Simulation summary

## amorphous In-Zn oxide (In:Zn = 1:5), O atom (neighbours Zn at 1.91 Å (which has 4 O), Zn at 1.92 Å (4 O), Zn at 2.12 Å (5 O), Zn at 2.14 Å (4 O); 2.78 Å from the defect) at an O vacancy with one H 2.1 Å away (charge 0; as H on metal; the missing O was bonded to 4 Zn; the metals nearest to the vacant site are Zn at 1.9 Å, Zn at 2.0 Å, Zn at 2.1 Å, Zn at 2.4 Å and Zn at 2.7 Å)
r2SCAN results
remark: not checked against measurements; a learned potential made the glass; it may ionize in a larger cell; this form is never the stable one in HSE06
isotropic ¹⁷O hyperfine coupling: -64.8 MHz
principal ¹⁷O hyperfine value (smallest in size): -55.9 MHz
principal ¹⁷O hyperfine value (middle in size): -56.0 MHz
principal ¹⁷O hyperfine value (largest in size): -82.6 MHz

## amorphous mixed oxide of indium, gallium and zinc in the atomic proportions 2:3:1, O atom (neighbours Ga at 1.95 Å (which has 5 O), In at 2.17 Å (4 O), In at 2.26 Å (5 O), In at 2.34 Å (6 O); 2.74 Å from the defect) at an O vacancy holding one H (charge 0; as H on metal; the missing O was bonded to 2 In and 2 Ga; nearest metals Ga at 2.0 Å, In at 2.1 Å, Ga at 2.2 Å, In at 2.2 Å and Zn at 3.4 Å)
HSE06 on r2SCAN geometries results
remark: not checked against measurements; a learned potential made the glass; it may ionize in a larger cell; this form is never the stable one in HSE06
isotropic ¹⁷O hyperfine coupling: -66.3 MHz
principal ¹⁷O hyperfine value (smallest in size): -54.4 MHz
principal ¹⁷O hyperfine value (middle in size): -54.8 MHz
principal ¹⁷O hyperfine value (largest in size): -89.8 MHz

## low-density amorphous InGaZnO4 (4.75 g/cm³), O atom (neighbours Zn at 1.89 Å (which has 4 O), Zn at 1.99 Å (4 O), Zn at 2.01 Å (4 O), In at 2.21 Å (5 O); 3.47 Å from the defect) at an O vacancy holding one H (charge 0; as H on metal; the missing O was bonded to 3 In; nearest metals In at 1.8 Å, In at 2.0 Å, In at 2.2 Å, Zn at 3.1 Å and Zn at 3.3 Å)
LAK on r2SCAN geometries results
remark: not checked against measurements; a learned potential made the glass; it may ionize in a larger cell; this form is never the stable one in HSE06
isotropic ¹⁷O hyperfine coupling: -36.3 MHz
principal ¹⁷O hyperfine value (smallest in size): -30.0 MHz
principal ¹⁷O hyperfine value (middle in size): -30.1 MHz
principal ¹⁷O hyperfine value (largest in size): -48.9 MHz

## amorphous mixed oxide of indium, gallium and zinc in the atomic proportions 5:1:3, O atom (neighbours Ga at 1.86 Å (which has 4 O), Zn at 1.99 Å (3 O), Zn at 2.13 Å (4 O), In at 2.20 Å (5 O); 2.46 Å from the defect) at an O vacancy holding one H (charge 0; as H on metal; the missing O was bonded to 2 In and 2 Zn; nearest metals Zn at 2.0 Å, In at 2.1 Å, In at 2.1 Å, Zn at 3.2 Å and Zn at 3.5 Å)
LAK on r2SCAN geometries results
remark: not checked against measurements; a learned potential made the glass; it may ionize in a larger cell; this form is never the stable one in HSE06
isotropic ¹⁷O hyperfine coupling: -45.4 MHz
principal ¹⁷O hyperfine value (smallest in size): -37.1 MHz
principal ¹⁷O hyperfine value (middle in size): -37.4 MHz
principal ¹⁷O hyperfine value (largest in size): -61.6 MHz

## amorphous Ga-Zn oxide (Ga:Zn = 1:5), O atom (neighbours Zn at 1.94 Å (which has 4 O), Zn at 1.95 Å (3 O), Zn at 2.00 Å (4 O), Zn at 2.09 Å (5 O); 3.69 Å from the defect) at an O vacancy holding one H (charge 0; as H on metal; the missing O was bonded to 5 Zn; nearest metals Zn at 2.0 Å, Zn at 2.2 Å, Zn at 2.2 Å, Zn at 2.4 Å and Zn at 2.5 Å)
LAK on r2SCAN geometries results
remark: not checked against measurements; a learned potential made the glass; it may ionize in a larger cell; this form is never the stable one in HSE06
isotropic ¹⁷O hyperfine coupling: -69.1 MHz
principal ¹⁷O hyperfine value (smallest in size): -59.8 MHz
principal ¹⁷O hyperfine value (middle in size): -59.9 MHz
principal ¹⁷O hyperfine value (largest in size): -87.8 MHz

## amorphous oxide of In and Zn in the atomic ratio 2:1, O atom (neighbours Zn at 2.00 Å (which has 4 O), In at 2.08 Å (3 O), In at 2.10 Å (4 O); 3.73 Å from the defect) at an O vacancy holding one H (charge 0; as H on metal; the missing O was bonded to 2 In and 2 Zn; nearest metals Zn at 1.8 Å, Zn at 2.1 Å, In at 2.5 Å, In at 2.8 Å and In at 3.1 Å)
HSE06 on r2SCAN geometries results
remark: not checked against measurements; a learned potential made the glass; it may ionize in a larger cell; this form is never the stable one in HSE06
isotropic ¹⁷O hyperfine coupling: -75.0 MHz
principal ¹⁷O hyperfine value (smallest in size): -59.0 MHz
principal ¹⁷O hyperfine value (middle in size): -59.0 MHz
principal ¹⁷O hyperfine value (largest in size): -107 MHz